GGA-PBEsol predicts that tetragonal Ga4BAs5 [No. 119] (remark: without LO-TO splitting) has a highest-frequency Γ mode without LO–TO splitting of 566 cm-1. SevenNet-l3i5+D3(BJ) (machine-learned potential) predicts that orthorhombic CsAgO2 [No. 47] has an incompressibility of 46 GPa. GGA-PBEsol gives HfTiNiW3 [R3m] a mean density of states in a window of roughly ±0.4 eV centred on EF of 1.055 states/eV per atom, a modulus of rigidity (Hill average) of 77.91 GPa, an E_Hill of 208.9 GPa, a maximum zone-centre vibrational frequency of the computational cell of 308.1 cm-1, a ΔE_mix vs. F-43m HfTiNi4 and F-43m HfTiW4 of 115.7 meV/atom and an isotropic Poisson ratio (VRH) of 0.341. rVV10 predicts that monoclinic Hg3As2I2 [No. 12] (at 1 GPa) (remark: without LO-TO splitting) has a highest-frequency Γ mode without LO–TO splitting of 212 cm-1. HSE predicts that tetragonal Na2HgTe2 [No. 139] has a volume of 37.3 Å3/atom. r²SCAN gives orthorhombic MnPt2 [No. 71] (remark: not the ground state) a mean density of states in a window of roughly ±0.2 eV centred on EF of 0.928 states/eV per atom, an average vF of 3.802 10⁵ m/s, a spin polarization near the Fermi level of 25.83 % and a largest single-site spin moment (m_max) of 4.079 μ_B. HSE gives Sc3As2 [R-3m] a calculated band-gap energy of 0.00 eV. r²SCAN predicts that Ta2Nb2Pt [Cm] has an enthalpy of formation of -0.30 eV atom⁻¹.